Relaxed structures from a DFT study of the reaction Se-Se + H2 → Se-H + H-Se of one molecule with one Se-Se bond in amorphous GeSe2

They can include metastable forms, forms that only their symmetry keeps from distorting, and reference structures, such as a clean host or a free molecule. Many lattices were held, and may come from another functional. Learned potentials proposed many of the starting structures, and made any amorphous part.

A cell of the film with the gas or its products, at a minimum along the reaction's path (34 Ge, 2 H and 68 Se atoms), relaxed in r2SCAN+rVV10:
104
Lattice="14.7423 -0.069 0.022 -0.0664 14.4732 -0.4924 0.0221 -0.4959 14.7514" pbc="T T T"
Se 14.56 9.914 -0.219
Se 4.898 13.555 -0.058
Se 5.576 2.909 0.203
Se 2.592 5.595 0.355
Se 6.266 6.344 0.666
Se 3.633 9.719 0.734
Se 10.531 1.752 0.822
Ge 6.88 12.636 0.829
Se 2.3 1.718 1.092
Se 10.125 5.82 1.224
Ge 1.45 10.389 1.446
Ge 4.599 1.171 1.523
Ge 4.262 6.174 1.943
Ge 10.264 3.669 2.22
Ge 7.953 5.717 2.233
Se 6.314 10.795 2.237
Se 1.909 12.619 2.198
Se 8.317 13.827 2.296
Ge 3.436 8.37 2.685
Se 13.027 11.526 2.676
Se 1.107 8.697 3.092
Se 8.063 3.541 3.155
Se 9.893 10.333 3.272
Ge 14.643 13.079 3.383
Se 13.931 0.798 3.472
Ge 8.041 11.775 3.496
Se 12.191 3.701 3.608
Se 5.189 1.298 3.758
Se 4.67 4.807 3.814
Se 7.894 7.488 3.762
Se 11.795 7.64 4.39
Ge 11.412 11.735 4.39
Ge 2.979 0.519 4.532
Se 4.699 8.898 4.641
Se 10.702 14.003 4.72
Ge 11.813 5.418 5.199
Ge 4.803 6.623 5.366
Ge 14.702 1.1 5.735
Se 1.887 2.483 5.735
Se 0.22 13.303 5.702
Se 7.421 11.919 5.763
Ge 8.413 6.714 5.924
Se 3.866 13.696 5.902
Ge 8.861 13.723 6.242
Se 13.9 5.436 6.324
Se 7.607 1.24 6.403
Se 9.868 4.897 6.454
Ge 11.239 8.713 6.459
Se 12.12 10.918 6.51
Se 2.856 6.152 6.585
Se 8.935 8.789 6.903
Se 6.414 6.039 7.004
Se 12.999 1.711 7.281
Ge 5.531 0.497 7.511
Ge 13.706 3.836 8.03
Se 9.839 13.417 8.409
Se 4.41 2.454 8.48
Ge 3.253 7.424 8.533
Se 12.347 8.065 8.47
Se 1.083 8.321 8.599
Se 5.002 9.056 8.597
Se 6.071 13.452 8.692
Se 1.244 3.815 8.756
Se 2.574 11.974 9.221
Se 8.319 2.414 9.33
Se 11.996 4.084 9.645
Se 8.908 6.199 9.729
Ge 11.279 6.322 9.677
Ge 8.104 0.11 9.895
Se 3.845 5.98 10.33
Ge 3.992 10.399 10.289
Se 8.901 9.939 10.621
Ge 1.71 5.072 10.746
Ge 4.386 2.27 10.848
Se 0.182 -0.053 10.858
Ge 0.903 8.61 10.929
H 14.466 2.671 11.121
Se 14.012 10.271 11.066
Ge 2.164 13.444 11.051
H 13.973 3.148 11.421
Ge 9.376 7.779 11.464
Se 5.571 11.739 11.451
Ge 7.964 2.595 11.649
Se 11.62 0.93 11.889
Se 5.904 3.77 11.908
Se 0.193 6.505 11.901
Se 11.631 7.215 11.876
Se 2.936 9.14 12.006
Se 4.211 0.259 12.109
Se 2.352 3.022 12.056
Se 7.99 0.297 12.272
Ge 7.24 10.317 12.272
Ge 13.677 0.302 12.89
Se 6.256 8.28 12.937
Se 9.339 3.983 12.961
Ge 14.685 11.297 13.091
Se 2.024 12.497 13.208
Se 8.354 7.422 13.549
Ge 11.033 2.469 13.59
Se 13.065 12.884 13.761
Se 12.951 3.844 13.905
Se 8.453 11.537 13.878
Se 14.297 2.019 14.505
Ge 3.328 2.923 14.511

A cell of the film with the gas or its products, at a minimum along the reaction's path (34 Ge, 2 H and 68 Se atoms), relaxed in r2SCAN+rVV10:
104
Lattice="14.7423 -0.069 0.022 -0.0664 14.4732 -0.4924 0.0221 -0.4959 14.7514" pbc="T T T"
Se 14.494 9.91 -0.286
Se 4.898 13.527 -0.064
Se 5.678 2.863 0.234
Se 2.601 5.462 0.331
H 13.155 4.378 0.435
Se 10.74 1.941 0.721
Se 6.221 6.387 0.674
Se 3.6 9.675 0.705
Ge 6.87 12.553 0.768
Se 10.037 5.979 1.161
Se 2.454 1.628 1.269
Ge 1.412 10.383 1.363
Ge 4.753 1.128 1.593
Ge 4.215 6.128 1.928
Ge 10.302 3.827 2.123
Se 1.882 12.606 2.109
Ge 7.917 5.777 2.23
Se 6.291 10.763 2.236
Se 8.328 13.781 2.186
Se 12.982 11.612 2.581
Ge 3.352 8.318 2.653
Se 1.019 8.697 3.008
Se 8.129 3.575 3.088
Se 9.891 10.342 3.258
Ge 14.631 13.124 3.296
Se 13.961 0.862 3.389
Se 12.267 3.844 3.462
Ge 8.027 11.775 3.454
Se 5.334 1.205 3.833
Se 4.711 4.76 3.777
Se 7.862 7.538 3.774
Se 11.844 7.715 4.314
Ge 11.405 11.786 4.33
Ge 3.049 0.558 4.516
Se 4.58 8.839 4.635
Se 10.666 14.038 4.674
Ge 11.917 5.499 5.122
Ge 4.857 6.568 5.335
Se 0.225 13.349 5.614
Ge 14.718 1.15 5.653
Se 1.914 2.517 5.701
Se 7.384 11.948 5.712
Ge 8.493 6.755 5.9
Se 3.814 13.743 5.952
Se 14.01 5.486 6.242
Ge 8.853 13.721 6.22
Se 7.622 1.248 6.418
Se 9.976 4.931 6.361
Ge 11.305 8.779 6.392
Se 12.176 10.984 6.435
Se 3.008 5.963 6.643
Se 9.011 8.837 6.872
Se 6.504 6.046 6.967
Se 12.996 1.801 7.17
Ge 5.54 0.509 7.519
Ge 13.792 3.885 7.95
Se 12.458 8.098 8.358
Se 9.846 13.362 8.374
Se 4.525 2.516 8.485
Ge 3.362 7.336 8.531
Se 1.191 8.222 8.512
Se 5.075 9.007 8.602
Se 1.288 3.715 8.73
Se 6.078 13.438 8.679
Se 2.558 11.903 9.139
Se 8.365 2.366 9.361
Se 8.998 6.16 9.549
Ge 11.362 6.391 9.593
Se 12.241 4.205 9.707
Ge 8.132 0.06 9.897
Ge 4.008 10.387 10.24
Se 3.879 5.949 10.388
Se 0.141 -0.075 10.53
Se 8.755 9.894 10.499
Ge 1.733 5.02 10.712
Ge 4.362 2.233 10.837
Ge 0.969 8.543 10.828
Se 14.035 10.139 10.888
Ge 2.055 13.418 10.907
Ge 9.296 7.742 11.313
Se 5.538 11.746 11.443
Se 11.713 1.276 11.679
Ge 7.971 2.517 11.673
Se 0.227 6.487 11.834
Se 11.564 7.311 11.792
Se 5.899 3.678 11.942
Se 4.122 0.188 12.039
Se 2.324 2.984 12.021
Se 2.931 9.184 11.978
Ge 7.162 10.251 12.217
Se 8.013 0.213 12.277
Ge 13.572 0.081 12.54
Se 6.144 8.207 12.806
Se 9.317 4.007 12.889
Ge 14.547 11.214 12.914
Se 1.768 12.6 13.12
Se 12.627 12.605 13.083
Se 8.236 7.3 13.366
Ge 11.18 2.696 13.511
H 14.256 2.58 13.567
Se 8.432 11.387 13.836
Se 12.727 4.49 13.917
Se 14.605 1.304 14.243
Ge 3.398 2.78 14.542

A cell of the film after the reaction (34 Ge, 2 H and 68 Se atoms), relaxed in r2SCAN+rVV10:
104
Lattice="14.7423 -0.069 0.022 -0.0664 14.4732 -0.4924 0.0221 -0.4959 14.7514" pbc="T T T"
Se 14.481 9.9 -0.293
H 0.277 0.529 0.015
Se 4.864 13.576 -0.046
Se 5.68 2.894 0.185
Se 2.636 5.566 0.271
H 13.22 4.198 0.41
Se 10.653 1.922 0.69
Se 6.244 6.416 0.665
Se 3.598 9.72 0.695
Ge 6.833 12.59 0.79
Se 10.058 5.967 1.149
Se 2.455 1.79 1.297
Ge 1.401 10.407 1.349
Ge 4.742 1.197 1.586
Ge 4.231 6.186 1.909
Ge 10.294 3.812 2.108
Se 1.865 12.633 2.098
Ge 7.934 5.782 2.215
Se 8.307 13.806 2.205
Se 6.265 10.794 2.253
Ge 3.364 8.365 2.649
Se 12.98 11.611 2.586
Se 1.029 8.727 3.005
Se 8.122 3.584 3.085
Se 9.879 10.355 3.243
Ge 14.623 13.124 3.311
Se 13.944 0.861 3.415
Se 12.249 3.818 3.463
Ge 8.018 11.79 3.462
Se 4.683 4.787 3.745
Se 5.315 1.253 3.828
Se 7.867 7.538 3.761
Se 11.832 7.701 4.312
Ge 11.395 11.787 4.329
Ge 3.038 0.56 4.512
Se 4.582 8.858 4.645
Se 10.666 14.043 4.678
Ge 11.898 5.482 5.118
Ge 4.84 6.576 5.323
Se 0.218 13.338 5.628
Ge 14.712 1.143 5.678
Se 1.91 2.505 5.725
Se 7.399 11.948 5.728
Ge 8.478 6.75 5.891
Se 3.833 13.727 5.924
Se 13.99 5.466 6.241
Ge 8.855 13.732 6.227
Se 7.61 1.251 6.416
Se 9.958 4.927 6.364
Ge 11.288 8.77 6.386
Se 12.157 10.977 6.434
Se 2.995 5.961 6.632
Se 6.487 6.038 6.95
Se 8.994 8.835 6.862
Se 12.988 1.787 7.194
Ge 5.534 0.499 7.52
Ge 13.768 3.88 7.964
Se 12.445 8.088 8.35
Se 9.847 13.394 8.384
Se 4.474 2.483 8.495
Ge 3.347 7.323 8.53
Se 1.176 8.204 8.506
Se 5.058 8.999 8.598
Se 1.267 3.728 8.749
Se 6.079 13.443 8.691
Se 2.558 11.917 9.143
Se 8.338 2.391 9.341
Se 8.98 6.189 9.547
Ge 11.346 6.393 9.598
Se 12.211 4.2 9.713
Ge 8.124 0.088 9.897
Ge 3.993 10.379 10.238
Se 3.858 5.937 10.39
Se 8.764 9.927 10.521
Se 0.154 -0.049 10.578
Ge 1.709 5.02 10.733
Ge 0.954 8.53 10.82
Ge 4.361 2.233 10.854
Se 14.031 10.132 10.867
Ge 2.064 13.419 10.926
Ge 9.297 7.765 11.314
Se 5.513 11.741 11.449
Se 11.69 1.234 11.659
Ge 7.979 2.557 11.658
Se 11.56 7.309 11.797
Se 5.901 3.71 11.926
Se 0.206 6.489 11.851
Se 2.315 2.981 12.046
Se 2.921 9.156 11.964
Se 4.121 0.198 12.075
Ge 7.151 10.266 12.226
Se 8.012 0.256 12.276
Ge 13.539 0.084 12.563
Se 9.379 4.039 12.825
Se 6.144 8.212 12.797
Ge 14.529 11.195 12.9
Se 12.594 12.566 13.036
Se 1.792 12.523 13.116
Se 8.237 7.31 13.362
Ge 11.184 2.665 13.488
Se 12.85 4.325 13.883
Se 8.395 11.422 13.854
Se 14.511 1.267 14.344
Ge 3.406 2.876 14.519

A cell of the film after the gas was taken out (34 Ge and 68 Se atoms), relaxed in r2SCAN+rVV10:
102
Lattice="14.7423 -0.069 0.022 -0.0664 14.4732 -0.4924 0.0221 -0.4959 14.7514" pbc="T T T"
Se 14.563 9.925 -0.221
Se 4.889 13.544 -0.052
Se 5.575 2.889 0.221
Se 2.602 5.578 0.365
Se 6.27 6.34 0.681
Se 10.592 1.799 0.771
Se 3.633 9.709 0.752
Ge 6.871 12.624 0.834
Se 2.295 1.705 1.105
Se 10.131 5.858 1.212
Ge 4.59 1.156 1.541
Ge 1.449 10.383 1.455
Ge 4.266 6.157 1.956
Ge 10.304 3.701 2.184
Ge 7.968 5.714 2.235
Se 1.906 12.61 2.219
Se 6.309 10.792 2.255
Se 8.314 13.823 2.291
Ge 3.43 8.349 2.697
Se 13.019 11.517 2.684
Se 8.108 3.526 3.127
Se 1.097 8.68 3.089
Se 9.885 10.328 3.286
Se 13.909 0.791 3.448
Ge 14.631 13.077 3.384
Ge 8.038 11.777 3.504
Se 12.235 3.737 3.568
Se 5.176 1.268 3.78
Se 4.683 4.785 3.821
Se 7.903 7.462 3.79
Se 11.804 7.647 4.402
Ge 11.406 11.731 4.4
Ge 2.955 0.523 4.564
Se 4.689 8.87 4.66
Se 10.697 14.002 4.721
Ge 11.84 5.419 5.193
Ge 4.813 6.593 5.381
Ge 14.649 1.115 5.716
Se 1.837 2.495 5.746
Se 0.181 13.324 5.705
Se 7.421 11.926 5.774
Ge 8.431 6.679 5.947
Se 3.833 13.731 5.956
Se 13.914 5.447 6.34
Ge 8.859 13.732 6.251
Se 7.604 1.248 6.404
Se 9.904 4.864 6.449
Ge 11.244 8.706 6.477
Se 12.109 10.918 6.525
Se 2.874 6.112 6.613
Se 8.939 8.766 6.915
Se 6.428 6.003 7.019
Se 12.931 1.747 7.243
Ge 5.53 0.525 7.529
Ge 13.71 3.832 8.03
Se 9.849 13.441 8.415
Se 4.463 2.514 8.493
Se 12.364 8.061 8.482
Ge 3.258 7.407 8.55
Se 1.093 8.318 8.597
Se 5.008 9.038 8.62
Se 6.08 13.47 8.698
Se 1.227 3.746 8.784
Se 2.566 11.969 9.205
Se 8.322 2.434 9.339
Se 8.948 6.173 9.705
Ge 11.319 6.314 9.711
Se 12.154 4.11 9.787
Ge 8.111 0.129 9.904
Ge 3.985 10.405 10.289
Se 3.807 5.968 10.363
Se 8.853 9.924 10.601
Se 0.184 0.006 10.807
Ge 1.662 5.062 10.751
Ge 4.369 2.295 10.858
Ge 0.903 8.617 10.924
Ge 2.147 13.463 11.014
Se 14.006 10.27 11.056
Ge 9.35 7.769 11.441
Se 5.56 11.748 11.452
Ge 7.959 2.612 11.657
Se 11.631 0.938 11.832
Se 5.894 3.779 11.939
Se 0.171 6.527 11.902
Se 11.607 7.243 11.901
Se 2.925 9.161 12.013
Se 4.201 0.265 12.088
Se 2.311 3.016 12.066
Se 7.996 0.314 12.281
Ge 7.215 10.31 12.275
Ge 13.676 0.289 12.84
Se 9.372 4.011 12.92
Se 6.218 8.275 12.929
Ge 14.68 11.3 13.077
Se 1.999 12.536 13.181
Ge 11.076 2.501 13.525
Se 8.314 7.394 13.516
Se 13.045 3.831 13.742
Se 13.035 12.876 13.709
Se 8.44 11.519 13.879
Se 14.311 1.994 14.456
Ge 3.326 2.903 14.514

A cell of the film with the gas or its products, at a minimum along the reaction's path (34 Ge, 2 H and 68 Se atoms), relaxed in r2SCAN+rVV10:
104
Lattice="14.85 -0.4396 0.6758 -0.4417 14.331 0.0771 0.707 0.0677 14.2996" pbc="T T T"
Se 2.876 4.011 0.856
Se 6.705 3.341 0.951
Se 13.4 6.181 0.961
Se 0.202 9.877 0.993
Ge 4.457 2.177 1.352
Se 10.301 3.386 1.532
Ge 12.905 8.439 1.507
Se 8.495 9.726 2.166
Ge 12.22 4.611 2.322
Se 3.443 13.244 2.412
Ge 13.078 1.183 2.609
Se 6.257 6.909 2.638
Ge 8.725 7.268 2.82
Ge 5.523 11.805 2.783
Se 14.101 3.296 2.874
Ge 6.234 4.596 2.925
Se 3.077 8.49 2.933
Ge 0.785 9.038 3.122
Se 10.804 0.925 3.309
Se 11.698 8.949 3.49
Se 1.48 1.622 3.55
Se 14.597 -0.32 3.726
Se 4.002 4.147 3.72
Se 6.634 13.903 3.705
Se 10.553 12.962 4.107
Se 7.849 3.687 4.406
Se 11.177 5.193 4.387
Se 14.696 6.57 4.631
Se 0.525 10.751 4.746
Ge 12.423 7.139 4.829
Ge 8.419 13.258 5.111
Se 3.259 7.99 5.221
Se 4.2 11.832 5.278
Se 8.125 7.56 5.515
Ge 0.999 2.09 5.875
Ge 2.529 10.173 5.884
Ge 4.329 3.627 6.008
Se 8.173 11.099 6.039
Ge 7.609 5.272 6.123
Se 9.285 0.632 6.678
Se 5.217 1.598 6.659
Se 13.526 2.191 6.696
Se 1.733 0.004 6.778
Se 2.074 4.013 6.758
Ge 5.986 11.299 6.857
Se 11.957 7.901 7.023
Se 5.477 5.42 7.134
Ge 9.702 7.271 7.331
Se 5.488 9.083 7.465
Se 9.351 4.947 7.699
Se 2.14 10.885 8.108
Se 0.461 7.343 8.162
Se 12.534 13.099 8.233
Se 5.598 13.114 8.303
Ge 8.055 -0.012 8.601
Ge 13.162 1.051 8.738
H 12.605 5.134 8.864
Ge 5.145 2.634 8.954
Ge 1.538 0.385 9.094
Ge 0.41 9.553 9.1
Se 9.137 8.623 9.208
H 12.407 4.589 9.338
Se 11.186 1.893 9.723
Se 3.901 6.971 9.682
Se 12.973 9.86 9.726
Se 7.338 1.867 9.815
Ge 5.666 8.573 9.783
Se 3.743 0.455 10.076
Se 0.483 6.055 10.126
Se 7.564 7.187 10.192
Se 14.851 1.644 10.333
Ge 13.17 12.153 10.278
Se 8.715 12.895 10.263
Se 0.533 12.804 10.425
Se 5.645 10.727 10.685
Ge 10.703 0.041 11.167
Ge 2.156 7.419 11.177
Se 11.975 7.164 11.345
Se 1.122 9.514 11.36
Se 2.4 3.539 11.56
Se 9.118 4.308 11.912
Se 5.881 4.595 11.872
Se 11.965 12.991 12.126
Ge 3.278 1.46 12.241
Se 9.382 9.875 12.464
Ge 11.082 5.34 12.58
Se 12.89 3.791 12.65
Ge 3.844 4.827 12.984
Ge 11.142 8.459 13.144
Ge 5.455 10.684 13.052
Se 5.463 1.033 13.223
Se 3.31 11.655 13.158
Se 9.94 0.928 13.256
Se 2.784 6.938 13.377
Ge 7.565 5.465 13.487
Se 2.05 0.318 13.919
Ge 11.877 2.139 14.01
Se 6.025 8.645 14.112
Se 12.711 9.925 14.142
Se 7.079 12.105 14.121
Ge 8.068 9.902 14.447
Ge 3.708 13.572 14.455
Se 13.682 0.695 14.583
Se 10.546 6.651 14.565

A cell of the film with the gas or its products, at a minimum along the reaction's path (34 Ge, 2 H and 68 Se atoms), relaxed in r2SCAN+rVV10:
104
Lattice="14.85 -0.4396 0.6758 -0.4417 14.331 0.0771 0.707 0.0677 14.2996" pbc="T T T"
Se 6.638 3.269 0.945
Se 2.867 4.12 0.862
Se 0.135 9.854 0.9
Se 13.383 6.105 0.956
Ge 4.348 2.182 1.332
Ge 12.86 8.378 1.417
Se 10.241 3.32 1.555
Se 8.505 9.671 2.085
Ge 12.177 4.543 2.309
Se 3.493 13.266 2.411
Ge 13.055 1.122 2.628
Se 6.228 6.867 2.59
Se 14.077 3.242 2.819
Ge 8.696 7.22 2.761
Se 3.035 8.502 2.8
Ge 5.539 11.79 2.781
Ge 6.2 4.556 2.905
Ge 0.751 9.056 3.036
Se 10.807 0.907 3.408
Se 11.643 8.915 3.386
Se 1.454 1.624 3.558
Se 14.596 -0.351 3.747
Se 3.972 4.129 3.724
Se 6.685 13.879 3.668
Se 10.59 12.954 4.223
Se 7.82 3.646 4.383
Se 11.171 5.164 4.383
Se 14.661 6.598 4.568
Se 0.554 10.832 4.601
Ge 12.383 7.149 4.771
Se 3.311 8.072 5.094
Ge 8.412 13.227 5.135
Se 4.25 11.884 5.22
Se 8.054 7.537 5.437
Ge 2.534 10.243 5.763
Ge 0.963 2.098 5.882
Ge 4.302 3.602 6.012
Ge 7.587 5.246 6.082
Se 8.157 11.074 6.074
Se 9.205 0.621 6.697
Se 5.17 1.566 6.666
Se 13.485 2.186 6.705
Se 1.695 0.01 6.772
Se 2.048 4.022 6.757
Se 11.851 8.019 6.923
Ge 5.958 11.271 6.859
Se 5.473 5.387 7.127
Ge 9.625 7.302 7.262
Se 5.433 9.032 7.382
Se 9.357 4.969 7.641
Se 0.487 7.671 7.648
Se 2.174 10.989 7.99
Se 12.499 13.064 8.209
Se 5.53 13.056 8.333
Ge 7.978 -0.048 8.611
H 13.919 6.939 8.615
Ge 13.118 1.014 8.729
Ge 0.447 9.644 8.934
Ge 5.073 2.596 8.965
Ge 1.517 0.384 9.092
Se 9.01 8.613 9.157
Se 3.719 6.9 9.523
Se 11.133 1.843 9.712
Ge 5.544 8.456 9.694
Se 12.978 9.832 9.684
Se 7.263 1.819 9.839
Se 3.705 0.456 10.098
Se 7.478 7.117 10.128
Se 8.655 12.846 10.246
Se 14.806 1.623 10.319
Ge 13.141 12.126 10.255
Se 0.504 12.786 10.402
Se 5.456 10.596 10.626
Se 0.46 5.834 10.676
Ge 10.648 -0.014 11.152
Se 11.893 6.99 11.248
Ge 2.134 7.444 11.154
Se 1.157 9.564 11.218
Se 2.251 3.543 11.644
Se 5.781 4.575 11.817
Se 9.003 4.2 11.87
Se 11.913 12.93 12.102
Ge 3.282 1.495 12.292
Se 9.356 9.784 12.379
Ge 10.977 5.204 12.537
Se 12.756 3.629 12.642
H 14.866 5.503 12.758
Ge 3.766 4.872 12.963
Ge 11.091 8.332 13.039
Ge 5.415 10.603 13.005
Se 5.474 0.992 13.236
Se 3.293 11.622 13.176
Se 9.857 0.821 13.259
Se 2.924 7.086 13.331
Ge 7.48 5.379 13.45
Se 2.059 0.294 13.951
Se 12.681 9.801 13.999
Se 7.07 12.034 13.998
Ge 11.78 2.011 14.058
Se 6.027 8.573 14.064
Ge 8.053 9.847 14.378
Se 10.501 6.557 14.502
Ge 3.713 13.546 14.458
Se 13.594 0.576 14.622

A cell of the film after the reaction (34 Ge, 2 H and 68 Se atoms), relaxed in r2SCAN+rVV10:
104
Lattice="14.85 -0.4396 0.6758 -0.4417 14.331 0.0771 0.707 0.0677 14.2996" pbc="T T T"
Se 2.889 4.122 0.924
Se 13.306 6.146 0.88
Se 0.096 9.897 0.889
Se 6.633 3.233 0.985
Ge 4.342 2.157 1.391
Ge 12.824 8.408 1.422
Se 10.213 3.358 1.599
Se 8.462 9.666 2.099
Ge 12.164 4.593 2.298
Se 3.411 13.226 2.457
Se 6.218 6.846 2.609
Ge 13.013 1.169 2.679
Se 14.06 3.281 2.802
Ge 8.686 7.218 2.775
Se 3.023 8.596 2.79
Ge 6.2 4.538 2.938
Ge 5.476 11.79 2.852
Ge 0.726 9.105 3.021
Se 11.614 8.946 3.394
Se 10.769 0.97 3.484
Se 1.418 1.652 3.619
Se 6.617 13.903 3.703
Se 14.54 -0.305 3.82
Se 3.976 4.115 3.77
Se 10.531 13 4.251
Se 7.822 3.639 4.421
Se 11.179 5.194 4.393
Se 14.646 6.625 4.503
Se 0.492 10.849 4.613
Ge 12.376 7.186 4.773
Se 3.289 8.116 5.073
Ge 8.35 13.259 5.165
Se 4.171 11.913 5.276
Se 8.059 7.54 5.463
Ge 2.458 10.253 5.801
Ge 0.936 2.131 5.942
Ge 4.31 3.611 6.062
Ge 7.604 5.249 6.112
Se 8.089 11.091 6.073
Se 9.159 0.634 6.746
Se 5.145 1.567 6.73
Se 1.663 0.043 6.83
Se 13.468 2.249 6.784
Se 2.049 4.061 6.784
Se 11.851 8.067 6.925
Ge 5.899 11.287 6.883
Se 5.494 5.389 7.17
Ge 9.638 7.315 7.282
Se 5.39 9.037 7.388
Se 0.188 7.744 7.527
Se 9.382 4.98 7.664
H 1.619 7.451 7.795
Se 2.083 11.004 8.029
Se 12.465 13.104 8.245
Se 5.493 13.057 8.384
Ge 7.941 -0.045 8.66
Ge 13.086 1.046 8.788
Ge 0.336 9.632 8.918
Ge 5.041 2.6 9.027
Ge 1.482 0.385 9.156
Se 8.999 8.623 9.176
H 1.216 5.214 9.411
Se 3.711 6.875 9.528
Ge 5.526 8.463 9.694
Se 12.883 9.862 9.714
Se 11.1 1.875 9.766
Se 7.221 1.809 9.908
Se 7.461 7.128 10.135
Se 3.672 0.451 10.153
Ge 13.096 12.148 10.287
Se 8.636 12.858 10.289
Se 14.766 1.614 10.404
Se 0.464 12.768 10.436
Se 0.441 5.716 10.563
Se 5.39 10.587 10.648
Ge 2.067 7.353 11.129
Ge 10.612 0.014 11.201
Se 1.006 9.43 11.213
Se 11.904 7.005 11.281
Se 2.18 3.486 11.782
Se 5.749 4.548 11.847
Se 8.995 4.22 11.88
Se 11.888 12.964 12.142
Ge 3.236 1.445 12.365
Se 9.32 9.806 12.387
Ge 10.969 5.222 12.564
Se 12.757 3.659 12.723
Ge 3.743 4.838 13.008
Ge 11.063 8.359 13.044
Ge 5.373 10.573 13.03
Se 3.247 11.579 13.2
Se 9.816 0.846 13.304
Se 5.427 0.944 13.3
Se 2.848 7.042 13.318
Ge 7.457 5.351 13.482
Se 1.996 0.225 13.987
Se 12.629 9.843 14.021
Se 7.011 12.011 14.032
Ge 11.74 2.037 14.106
Se 6.006 8.539 14.062
Ge 8.019 9.835 14.387
Se 10.436 6.592 14.502
Ge 3.653 13.493 14.501
Se 13.526 0.57 14.691

A cell of the film after the reaction (34 Ge, 2 H and 68 Se atoms), relaxed in r2SCAN+rVV10:
104
Lattice="14.2692 0.4928 0.2556 0.4714 14.204 0.0246 0.2429 0.0458 15.202" pbc="T T T"
Ge 5.161 4.437 0.326
Se 6.729 6.183 0.303
Se 12.216 1.961 0.372
Se 3.011 5.384 0.491
Se 10.671 5.419 0.481
Ge 3.174 9.083 0.823
Se 5.429 10.179 0.797
Se 1.681 11.295 0.922
Se 9.276 11.531 0.899
Ge 3.483 13.118 1.036
Se 1.517 0.761 1.614
Se 12.121 9.266 1.688
Ge 10.523 13.429 1.655
Ge 7.936 2.547 1.842
Se 8.788 7.94 2.222
Se 5.537 2.983 2.286
Ge 10.01 9.942 2.486
Se 0.459 6.429 2.629
Se 8.195 0.382 2.705
Ge 4.911 10.619 3.012
Se 12.52 13.227 2.985
Se 8.762 4.308 3.218
Se 4.304 12.9 3.297
Se 3.18 9.06 3.358
Se 5.286 6.745 3.526
Ge 13.036 8.375 3.687
Ge 6.476 4.669 3.944
Ge 7.216 8.102 3.976
Se 3.035 4.499 4.354
Se 6.74 10.339 4.53
Ge 0.89 5.361 4.725
Se 9.902 10.865 4.656
Ge 12.123 11.599 4.71
Se 14.027 10.217 4.786
Se 11.195 1.37 4.921
Se 11.346 7.432 5.065
Se 1.016 13.413 5.208
Se 13.447 4.319 5.565
Se 6.141 3.372 5.926
Se 8.158 7.054 5.932
Se 10.365 3.112 6.331
Ge 3.837 3.813 6.516
Se 0.651 6.892 6.521
Se 4.388 11.886 6.53
Ge 13.184 14.422 6.452
Ge 12.774 6.35 6.639
Se 4.497 8.033 6.608
Se 2.273 2.075 6.805
Se 12.005 12.406 6.938
Ge 2.131 12.353 7.047
Ge 6.712 8.121 7.47
Se 5.41 0.749 7.64
Se 1.46 10.145 7.607
Ge 3.833 9.946 7.813
Se 7.315 10.386 7.952
Ge 10.461 1.849 8.319
Se 9.436 14.19 8.413
Se 12.751 1.247 8.517
Se 4.035 5.117 8.494
Ge 3.263 0.967 8.644
Se 11.491 6.327 8.629
Ge 12.681 10.084 8.786
Se 0.369 3.951 9.025
Se 2.154 13.472 9.145
Ge 6.963 0.732 9.452
Se 6.958 7.256 9.668
Se 10.394 9.927 9.754
Se 10.378 3.367 10.114
Ge 2.519 4.131 10.061
Ge 6.59 9.598 10.094
Se 4.249 10.038 10.139
H 8.176 3.106 10.303
Ge 13.218 6.025 10.311
Se 13.322 11.95 10.338
Se 6.382 13.061 10.456
Se 14.117 8.235 10.564
Se 3.195 1.973 10.793
Se 6.83 2.644 10.787
H 10.295 2.252 11.083
Ge 11.293 11.372 11.316
Se 2.734 5.598 11.916
Se 12.488 4.814 12.195
Se 7.566 10.049 12.223
Se 9.998 13.204 12.153
Se 8.938 5.8 12.324
Ge 7.744 12.453 12.299
Se 1.633 9.648 12.444
Se 10.165 7.811 12.845
Ge 13.807 9.106 12.814
Se 4.279 11.485 13.113
Se 0.953 13.583 13.069
Se 11.845 10.265 13.426
Se 0.793 3.018 13.654
Ge 2.909 4.048 13.75
Se 5.032 2.922 13.802
Ge 11.905 6.471 13.78
Ge 2.031 11.576 13.756
Ge 4.681 13.789 13.826
Se 7.111 13.454 14.315
Se 13.975 7.419 14.452
Ge 8.837 5.064 14.567
Se 8.471 2.707 14.692
Ge 0.511 0.952 14.85
Se 11.691 14.364 14.851
